When a Heᵢ⁰ center in KGa (Pnma) (32-atom cell) is calculated with DFT-HSE06, the computed energy of the lowest unoccupied state relative to the highest occupied state is 0.000 eV.

We ran HSE12 on a neutral Li-on-Ca antisite in LiCa2NSe (P4/mmm) (40-atom cell) and found that its computed energy of the lowest unoccupied state relative to the highest occupied state is 0.000 eV.

When a Si_V center in alpha-Cu₃V₂O₈ (1 in 4) is calculated with DFT-HSE06, the computed energy of the lowest unoccupied state relative to the highest occupied state is 1.821 eV, the net spin magnetic moment per cell is 5 μ_B and the highest spin moment of any atom is 0.769 μ_B.

When a Cl_S center (site 4 of 5) in W₃MoS₅Te₃ (Pm) (1 in 10) is calculated with r2SCAN+D3(BJ), the computed energy of the lowest unoccupied state relative to the highest occupied state is 0.000 eV.

When CaSb (P6̄2m) is calculated with DFT-HSE06, the computed energy of the lowest unoccupied state relative to the highest occupied state is 0.000 eV.

When a neutral F interstitial in HfTiSe4 (Imma) (24-atom cell) is calculated with mBEEF, the computed energy of the lowest unoccupied state relative to the highest occupied state is 0.000 eV.

When a Pd_Mo center in orthorhombic MoO₃ (25% Pd) is calculated with DFT-r2SCAN, the computed energy of the lowest unoccupied state relative to the highest occupied state is 0.000 eV.

When a Mo_Zn center in stannite Cu₂ZnSiTe₄ (1 in 4) is calculated with DFT-r2SCAN (remark: doubtful: the moment doesn't fit the electron count, so bands are partly filled on this k-mesh), the computed energy of the lowest unoccupied state relative to the highest occupied state is 0.000 eV.